Computed values

1. the gas-phase dissociative electron attachment e⁻ + RuCpMe(CO)2 → RuCp(CO)2⁻ + CH3: B2GP-PLYP-D3(BJ)//ωB97X-D3(BJ) (remark: not checked against measurements) minimum energy thermochemically required for the reaction at 0 K 0.27 eV
2. the gas-phase dissociative electron attachment e⁻ + CF3C≡CF → CF3 + C2F⁻, parent molecule: tetrafluoropropyne: r2SCAN-D4//ωB97X-D3(BJ) (remark: not checked against measurements) minimum energy thermochemically required for the reaction at 0 K 2.07 eV